hybrid DFT (HSE06) run on triclinic bismuth nickel osmium oxide Bi2NiOsO8 in P-1, No. 2 finished: largest absolute integrated magnetization in any Ni atomic sphere = 1.59 Bohr magnetons